First-principles data

Sc3BiO (space group Pm-3m, #221)
functional: LDA
energy of formation: -1.62 eV/atom

ScPtCuGa (space group F-43m, #216)
functional: r2SCAN+D3(BJ)-ATM
energy of formation: -0.76 eV/atom

AlCu5 (space group P2/m, #10)
functional: vdW-DF2
energy of formation: -0.08 eV/atom

Fe2Co3Zn (space group P-3m1, #164)
functional: MACE-MPA-0 (machine-learned potential)
energy of formation: -0.05 eV/atom

RbKNaP (space group P6_3mc, #186)
functional: LDA
energy of formation: -0.32 eV/atom

Ga2Al2P3Sb (space group Cm, #8)
functional: WC
remark: doubtful: it includes the strain energy of another functional's geometry
energy of formation: -0.37 eV/atom

Ag2Bi2O2SSe (space group P4mm, #99)
functional: LDA
energy of formation: -0.85 eV/atom

MgIrZn2O6 (space group R3, #146)
functional: PBEsol
energy of formation: -1.39 eV/atom

LaCu2BiO2Te2 (space group Cmm2), Cmm2 order
functional: SevenNet-0 (machine-learned potential)
energy of formation: -1.26 eV/atom

Ca2Rh (space group I4/mmm, #139)
functional: HSE06
energy of formation: -0.37 eV/atom

cubic PbZrO3
functional: r2SCAN
energy of formation: -2.71 eV/atom

Sc4In3Ge (space group Pmm2)
functional: PBEsol
energy of formation: -0.50 eV/atom